Computed values

monoclinic HfWSe2Te2 (P2/m, #10); PBE+SOC; density of states N(E) averaged over approximately EF ± 0.2 eV: 0.595 states/eV per atom
orthorhombic Hf2Zr2CN3 (Imm2, #44), -1% biaxial strain in the (010) plane; GGA-PBEsol; density of states N(E) averaged over approximately EF ± 0.2 eV: 0.263 states/eV per atom; elastic strain energy: 5.156 meV/atom; avg. in-plane stress (+ = tension): -6.971 GPa
Zr2VN3 (P-6m2); GGA-PBE; density of states N(E) averaged over approximately EF ± 0.2 eV: 0.626 states/eV per atom
LiIn (Fd-3m); optB86b-vdW; density of states N(E) averaged over approximately EF ± 0.2 eV: 0.235 states/eV per atom; average Fermi velocity: 6.022 10⁵ m/s